DFT results

Crystal & Symmetry & System & Functional & E$_{vac}$ − E$_F$ [eV] \\
\hline
Hf$_2$CoSi$_2$ & #12 & (10$\bar{1}$) facet & r²SCAN & 4.06 \\
YNiGa$_2$ & #63 & (112) facet, no spin & r²SCAN & 3.91 \\
Mg3Ag2 & R-3m & (0001) surface & r²SCAN & 3.50 \\
IrCdIn & Pmmm & (001) surface & r²SCAN & 4.23 \\
Ni$_6$SiS$_2$ & #119 & (001) facet, no spin & r²SCAN & 4.39 \\
HfZrN$_2$ & #166 & (10$\bar{1}$4) facet & r2SCAN+rVV10 & 2.20 \\
Zr$_3$N$_2$ & #167 & (11$\bar{2}$3) facet & r2SCAN+rVV10 & 3.70 \\
HgPb3 & P4/mmm & (110) surface & r²SCAN & 4.04 \\
ScZr$_2$Sn & #63 & (001) facet & r²SCAN & 3.88 \\
Y2BiO2 & I4/mmm & (001) surface & r²SCAN & 5.34 \\
D019 GdAl$_3$ & - & (10$\bar{1}$0) facet & r²SCAN & 3.24 \\
Y3Tl & P63/mmc & (10-10) surface & r²SCAN & 3.51 \\